First-principles data

HSE06 predicts that Cs2O8IBr (I-4m2) (remark: doubtful: two programs disagree under PBEsol) has a computed band gap of 4.83 eV.

PBEsol predicts that the (010) surface plane of Y-Rh-Zn compound Y6RhZn5 (Cmmm) (14.8 Å thick film) has a computed band gap of 0.00 eV.

HSE06 predicts that the (11-20) ScKSeTe surface (R3m) (6.1 Å thick film) has a computed band gap of 1.93 eV.

HSE06 gives the (100) surface of CaGa3Al (I4mm) (10.8 Å film) a computed band gap of 0.00 eV.

HSE06 predicts that the (10-10) surface of Sc3Ir2In3 (P-62m) (19.2 Å film) has a computed band gap of 0.00 eV.

r2SCAN gives the (100) surface plane of Mg-Ir-Al compound Mg2Ir2Al (Immm) (5.8 Å thick film) a computed band gap of 0.00 eV.

r2SCAN predicts that the (10-10) surface plane of Fe-Co-Pd compound FeCo3Pd2 (P-3m1) (4.5 Å thick film) has a computed band gap of 0.00 eV.

HSE06 gives the (110) surface plane of Pd-Ag-Sn compound PdAg4Sn (C2/m) (7.6 Å thick film) a computed band gap of 0.00 eV.

HSE06 predicts that La2RuFeSi4 (lanthanum ruthenium iron silicide) (Amm2) has a computed band gap of 0.00 eV.

r2SCAN+D3(BJ) predicts that W3NbS7Se (Cm) has a computed band gap of 0.00 eV.

HSE06 predicts that Sc6IrCo5 (Cmmm) has a computed band gap of 0.00 eV.

HSE06 predicts that the (010) Sc2NO surface (C2/c) (12.5 Å thick film) has a computed band gap of 0.00 eV.

BEEF-vdW predicts that the (100) PdYBC surface (P4/nmm) (7.4 Å thick film) has a computed band gap of 0.00 eV.

LDA gives the (100) surface plane of RbKBi2O4 (rubidium potassium bismuth oxide) (C2) (16.3 Å thick film) a computed band gap of 1.83 eV.

HSE06 predicts that the (010) HgPb2S2I2 surface (C2/m) (11.1 Å thick film) has a computed band gap of 3.01 eV.

rev-vdW-DF2 gives Cd2HgO3 (cadmium mercury oxide) (Cc) a computed band gap of 0.61 eV.